First-principles data

crystal	theory	remark	result
individual P atom on the (111) surface of Pt	RPBE	the same calculation in r2SCAN+rVV10 missed its lab check on barriers	hopping barrier along the easiest diffusion direction 0.518 eV
a single Ga adatom on Cu(110)	GGA-PBEsol	the same calculation in r2SCAN+rVV10 missed its lab check on barriers	hopping barrier along the easiest diffusion direction 0.258 eV; hopping barrier in the direction with the second-lowest diffusion barrier 0.896 eV; adatom–surface atom exchange barrier, E_ex 0.306 eV
isolated Co adatom on Co(0001) with in-surface Pt at a concentration of 1/4 ML	r2SCAN+rVV10	not checked against measurements; the added element's arrangement is assumed	hopping barrier along the easiest diffusion direction 0.380 eV
Ag monomer on bare InAs(110)	HSE06//r2SCAN+rVV10	the same calculation in r2SCAN+rVV10 missed its lab check on barriers	hopping barrier along the easiest diffusion direction 0.256 eV; hopping barrier in the direction with the second-lowest diffusion barrier 0.676 eV
single Nb adatom on θ-TaN(0001) carrying a complete NH layer on the next N sites	RPBE	the same calculation in r2SCAN+rVV10 missed its lab check on barriers; the adatom is metastable, as it's lower once it enters or rearranges the surface; it has partly or wholly broken a bond of the surface; an idealized termination	hopping barrier along the easiest diffusion direction 1.922 eV
isolated In atom on 2×1-reconstructed Si(100) with each dimer atom capped by one H	r2SCAN+rVV10	this method missed its lab check on barriers; may depend on the cell and k-mesh	hopping barrier along the easiest diffusion direction 0.262 eV; hopping barrier in the direction with the second-lowest diffusion barrier 0.338 eV
individual Os atom on the (0001) surface of Zn	RPBE	the same calculation in r2SCAN+rVV10 missed its lab check on barriers; the adatom is partly embedded, or the surface buckles under it	hopping barrier along the easiest diffusion direction 1.206 eV
individual Hf atom on the (100) surface of W	RPBE	the same calculation in r2SCAN+rVV10 missed its lab check on barriers	hopping barrier along the easiest diffusion direction 1.342 eV; hopping barrier in the direction with the second-lowest diffusion barrier 1.721 eV; adatom–surface atom exchange barrier, E_ex 1.884 eV
individual Ni atom on the (111) surface of Au	GGA-PBEsol	the same calculation in r2SCAN+rVV10 missed its lab check on barriers	hopping barrier along the easiest diffusion direction 0.155 eV; adatom–surface atom exchange barrier, E_ex 0.927 eV
a single Ti adatom on monolayer WSe2 under 1.5% of biaxial tension	r2SCAN+rVV10	this method missed its lab check on barriers	hopping barrier along the easiest diffusion direction 0.349 eV
individual Al atom on the (100) surface of Pd	RPBE	the same calculation in r2SCAN+rVV10 missed its lab check on barriers; the slab's magnetism may be an artefact	hopping barrier along the easiest diffusion direction 1.149 eV
individual Ti atom on the (0001) surface of Mg	r2SCAN+rVV10	this method missed its lab check on barriers	hopping barrier along the easiest diffusion direction 0.056 eV